Calculated properties

La$_4$CuNiO$_8$ [Cmmm, #65] | PBE+U | max. atomic spin moment m$_s$: 1.505 Bohr magnetons
CeAgZnAs$_2$ [P3m1, #156] | DFT (r2SCAN) | max. atomic spin moment m$_s$: 0.956 Bohr magnetons
CrMn$_3$Te$_4$ [P$\bar{3}$m1, #164] | DFT-PBEsol (remark: not the ground state) | max. atomic spin moment m$_s$: 3.384 Bohr magnetons
InCr2FeO4Cl4, sheet | HSE03 (remark: not the ground state) | max. atomic spin moment m$_s$: 4.011 Bohr magnetons
ordered LiTa$_{0.5}$Nb$_{0.5}$O$_3$ [R3, #146], Mo$_\text{Nb}$ defect, site fraction 1/4 | DFT-PBEsol (remark: doubtful) | max. atomic spin moment m$_s$: 0.679 Bohr magnetons
Sc9Al6CN14 [C2/m] | mBJ | max. atomic spin moment m$_s$: 0.377 Bohr magnetons
Y$_2$Sc$_2$AlN$_5$ [R3m, #160], C$_\text{N}$ defect (next to 3 Al and 3 Y), 6.67% C doping | DFT-PBEsol | max. atomic spin moment m$_s$: 0.245 Bohr magnetons
Cd$_2$VAsO$_7$ [Cm, #8], neutral H$_\text{i}$ defect, 33-atom host supercell | DFT (LDA) (remark: doubtful) | max. atomic spin moment m$_s$: 0.766 Bohr magnetons